Calculated properties

- bare (110)-oriented tungsten surface, surface W atom (bonded to 10 W, and to O and C of the adsorbate; 0.1 Å above the adsorbate-free surface's top heavy atom; one of 3 alike) beside the adsorbed product of the step Ni(CO)4 → Ni(CO)3* + CO*, adsorbate coverage of 0.88 per nm²: r2SCAN ΔSCF on r2SCAN+rVV10 geometries (remark: its lab check passed, but had no case like this; the product may have lower forms) BE(W 4f7/2) relative to the Fermi edge with single-line experimental calibration 31.49 eV, W 4f7/2 core-level shift with respect to the substrate line 0.10 eV, W 4f7/2 CLS in the initial-state approximation, relative to the substrate peak 0.26 eV, relaxation contribution to the W 4f7/2 chemical shift with respect to the substrate peak -0.16 eV
- (101) face of alpha-cristobalite SiO₂ carrying 4.9 hydroxyls per square nanometre as single silanols, W atom (in F4HO2W; bonded to 4 F and O, and to O of the surface) of the adsorbed product of the step O-WF5* + H2O2 → O-WF4(OOH)* + HF (earlier: WF6 binds at O-H and loses F as HF), adsorbate coverage of 0.61 per nm²: r2SCAN ΔSCF on r2SCAN+rVV10 geometries (remark: its lab check passed, but had no case like this; its calibration, in a metal, may not carry over; the product may have lower forms; less sure, as electrons probably drifted into a level that the hole pulls down; functionals disagree widely; less sure for a transition metal in a compound) W 4f7/2 binding energy (referenced to the vacuum level of the adsorbate-free surface, calibrated to one measured line) 42.88 eV
- clean m-HfO₂(1̄11), W atom (in F5W; bonded to 5 F, and to 2 O of the surface) of the adsorbed product of the step WF6 → WF5* + F*, adsorbate coverage of 0.76 per nm²: HSE06 ΔSCF on r2SCAN+rVV10 geometries (remark: its lab check passed, but had no case like this; its calibration, in a metal, may not carry over; the product may have lower forms; less sure, as electrons probably drifted into a level that the hole pulls down; functionals disagree widely; less sure for a transition metal in a compound) W 4f7/2 binding energy (referenced to the vacuum level of the adsorbate-free surface, calibrated to one measured line) 43.01 eV